Simulation summary

InGa7Te2Se6 (space group P3m1, #156) by r2SCAN+D3(BJ) → lattice constant a 3.861 Å, lattice constant c 32.88 Å, density 5.210 g/cm³, mean distance to the nearest neighbour 2.499 Å, shortest distance from Te to its first shell of neighbours 2.606 Å, longest distance from Te to its first shell of neighbours 2.756 Å